DFT results

compound, case, method, remark, ω_harm [1/cm]
"bare Si(100), with buckled dimers (p(2×2))", "band of the symmetric N-C stretch of CH3 bonded to N (the lower in wavenumber of 2 such; one mode per cell) at the reacting site after the step HfCp(NMe2)3 → Hf(C5H5)(NMe2)2* + NMe2*, 1.2 nm² cell", PBEsol, the product may have lower forms, 915